DFT results

| Compound | Space group | Method | Result |
|---|---|---|---|
| CaLa2YSe4 | P2/m | r2SCAN+rVV10 | nearest-neighbour Y–Se distance 2.89 Å; nearest-neighbour Ca–Se distance 2.91 Å; nearest-neighbour La–Se distance 3.04 Å |
| C11H18N2O2 | P-1 | r2SCAN+rVV10 | energy separation ΔE to the next valence band 0.12 eV |
| Na2Pb(CO3)2 | R-3 | r²SCAN | nearest-neighbour C–O distance 1.29 Å; nearest-neighbour Na–O distance 2.32 Å; nearest-neighbour Pb–O distance 2.54 Å |
| LiCa3Si2N5 | C2/c | r²SCAN | average QTAIM charge of Li 0.88 e; average QTAIM charge of Ca 1.47 e; average QTAIM charge of Si 3.11 e; average QTAIM charge of N -2.30 e |
| LaAl(PO4)2 | P-3 | r2SCAN + SOC | valence-band spin-splitting energy 0.00 meV; valence-band linear Rashba/Dresselhaus spin-splitting coefficient 0.00 eV Å; conduction-band spin splitting Δ_c 0.00 meV; k-linear conduction-band spin-splitting coefficient 0.00 eV Å |
| LaAu5Ga2Sn | P4/mmm | r²SCAN | average volume of lanthanum atoms by Bader partitioning 22.1 Å3; average volume of gold atoms by Bader partitioning 21.8 Å3; average volume of gallium atoms by Bader partitioning 15.6 Å3; average volume of tin atoms by Bader partitioning 18.9 Å3 |
| Ba3ScTa2O9 | P-3m1 | r²SCAN | ΔH_f -3.38 eV atom⁻¹ |
| La2CoNi | Amm2 | r²SCAN | ρλ product along the least favorable axis 75.5 ×10⁻¹⁶ Ω m² |
| Sm3NS3 | Pnma | r²SCAN | bulk modulus 66 GPa |
| Ba3MgTe2O9 | P-3m1 | r²SCAN | bulk modulus 123 GPa |
| H2SeO4 | P2_12_12_1 | r2SCAN+rVV10 | hydrogen 1s occupation number per atom 0.4; VBM-referenced center of mass of the occupied H 1s partial DOS -7.12 eV; selenium 4p occupation number per atom 1.5; VBM-referenced center of mass of the occupied Se 4p partial DOS -5.48 eV; oxygen 2p occupation number per atom 4.8; VBM-referenced center of mass of the occupied O 2p partial DOS -2.37 eV |
| D8m Mo5Si3 | - | r²SCAN | imaginary dielectric function ε_2 (interband only) at 3 eV 21; imaginary dielectric function ε_2 (interband only) at 5 eV 12 |
| MgZrCdTl | Pmmm | r²SCAN | bare conduction-electron plasma energy E_p 4.21 eV; lowest bare plasma energy over all polarisations 4.15 eV; first (lowest) plasmon energy 12.00 eV; α_s (opaque sample) 47 %; luminous transmittance of a 10 nm thick film 23 %; width of the photon-energy range with hyperbolic dispersion 0.00 eV |
| Sr9Ni7O21 | P1 | r2SCAN+U | electron DOS mass m_de 8.5 mₑ; CB effective density of states at 300 K 6.2e+20 cm^-3; E(next same-spin CB) − E(lowest CB) 0.00 eV; separation between the spin-up and spin-down conduction band minima 0.00 eV; m*_DOS,h 15 mₑ; effective valence band density of states (300 K) 1.4e+21 cm^-3 |
| Na2TlMnI6 | R3 | r2SCAN+U+rVV10 | average volume per atom 36.6 Å3/atom |
| Ti4MnN2 | Cmcm | r²SCAN | average volume of titanium atoms by Bader partitioning 10.1 Å3; average volume of manganese atoms by Bader partitioning 20.4 Å3; average volume of nitrogen atoms by Bader partitioning 11.6 Å3 |
| LiAc2TcO6 | P2_1/c | r²SCAN | ΔH_f -2.85 eV atom⁻¹ |
| La4RhGa3 | Pmm2 | r²SCAN | La 5d partial density of states at the Fermi level per eV per La atom 0.94; La 4f partial density of states at the Fermi level per eV per La atom 0.099; Rh 4d partial density of states at the Fermi level per eV per Rh atom 0.31; Ga 4s partial density of states at the Fermi level per eV per Ga atom 0.022; Ga 4p partial density of states at the Fermi level per eV per Ga atom 0.57 |
| MoRu3 | P-6m2 | r²SCAN | ΔH_f 0.06 eV atom⁻¹ |
| Rb2SnBr2Cl4 | I4/mmm | r2SCAN+rVV10 | electric field gradient V_zz at Rb 0.48 ×10²¹ V/m²; asymmetry parameter η of the Rb EFG tensor 0.00; Rb quadrupolar coupling magnitude 1.56 MHz; highest NQR transition frequency for Rb 0.782 MHz; electric field gradient V_zz at Sn -0.62 ×10²¹ V/m²; asymmetry parameter η of the Sn EFG tensor 0.00 |
| Mg3CoBr8 | R-3m | r2SCAN+U+rVV10 | ΔE_hull 3 meV per atom; density 4.09 g/cm3 |
| Mg3Pd3Ga2 | Cmcm | r²SCAN | ΔH_f -0.58 eV atom⁻¹ |
| ScCoRuIn | F-43m | r²SCAN | nearest-neighbour Ru–In distance 2.75 Å; nearest-neighbour Sc–Co distance 2.75 Å |
| Li8NbO6 | P-1 | r2SCAN shifted to the HSE06 gap | n (λ = 589 nm, E at 43° to b) 1.87; refractive index at 589 nm for light polarized almost perpendicular to the bc plane 1.97; refractive index at 589 nm at 42° to the c axis 2.01 |
| Nb2RhTe4 | C2/m | r²SCAN | average volume of rhodium atoms by Bader partitioning 17.9 Å3; average volume of niobium atoms by Bader partitioning 16.0 Å3; average volume of tellurium atoms by Bader partitioning 28.4 Å3 |
| Ni5Si3 | Cmmm | r²SCAN | bare conduction-electron plasma energy E_p 5.38 eV; lowest bare plasma energy over all polarisations 4.68 eV; first (lowest) plasmon energy 20.37 eV; α_s (opaque sample) 44 %; luminous transmittance of a 10 nm thick film 28 %; width of the photon-energy range with hyperbolic dispersion 0.00 eV |
| Chevrel phase InMo6Se8 | - | r²SCAN | shear modulus G 16.0 GPa; Young's modulus E 42.0 GPa; Poisson's ratio 0.31; density 6.74 g/cm3; bulk modulus 37.5 GPa; universal anisotropy factor A_U 3.1 |
| GdCrO4 | I4_122 | r2SCAN+U | electron DOS mass m_de 5.9 mₑ; CB effective density of states at 300 K 3.6e+20 cm^-3; E(next same-spin CB) − E(lowest CB) 0.20 eV; separation between the spin-up and spin-down conduction band minima 0.67 eV; m_h 5.5 mₑ; m*_DOS,h 8.5 mₑ |
| Y2Ti4Al3N3 | C2/c | r²SCAN | average QTAIM charge of Y 1.63 e; average QTAIM charge of Ti 1.38 e; average QTAIM charge of Al -1.01 e; average QTAIM charge of N -1.92 e |
| MnFe5 | Cmmm | r²SCAN | wavelength of the dip in R(λ) 460 nm; R at the reflectance dip 46 % |
| Sr3Au2 | R-3 | r²SCAN | bulk modulus 30 GPa |
| C13H7Cl3O2 | P-1 | HSE06 | theoretical E_g 4.25 eV |